We ran DFT-PBEsol on the band of the rock of CH3 bonded to O (6 modes per cell) at the reacting site after the step O-H* + Si(nPr)(OMe)3 → O-Si(OMe)3* + C3H8 on α-cristobalite SiO2(101) surface with 4.9 single silanol groups per nm² (cell area 1.6 nm²) (remark: not checked against measurements; the product may have lower forms; rough, from few k-points) and found that its IR intensity per cell summed over both in-plane directions is 260 km/mol.